Simulation summary

When I incorporated on the Te sublattice (site 3 of 3) in ordered Cd0.25Zn0.75Se0.25Te0.75 in No. 160 (1-in-12 replacement) is calculated with PBEsol, the calculated width of the largest electronic gap close to E_F is 0.866 eV and the calculated highest occupied to lowest unoccupied eigenvalue gap is 0.000 eV.

We ran HSE06 on Ba incorporated on the La sublattice in La2Sr2O5 in No. 64 (1-in-8 replacement) (remark: doubtful: a hybrid seldom loses a moment, so this one has probably kept a false state from its start) and found that its calculated width of the largest electronic gap close to E_F is 4.879 eV, its calculated highest occupied to lowest unoccupied eigenvalue gap is 0.000 eV, its total spin magnetic moment of the cell is 0.000 Bohr magnetons and its maximum local spin moment is 0.001 Bohr magnetons.

We ran HISS on Sn5InO3F3Br3 in No. 1 (middle impurity pair) and found that its calculated width of the largest electronic gap close to E_F is 2.626 eV and its calculated highest occupied to lowest unoccupied eigenvalue gap is 2.626 eV.

We ran HSE06 on Ge incorporated on the Al sublattice in AlKSiO4 in No. 82 (1-in-4 replacement) and found that its calculated width of the largest electronic gap close to E_F is 4.017 eV, its calculated highest occupied to lowest unoccupied eigenvalue gap is 1.305 eV, its total spin magnetic moment of the cell is 1 Bohr magnetons and its maximum local spin moment is 0.296 Bohr magnetons.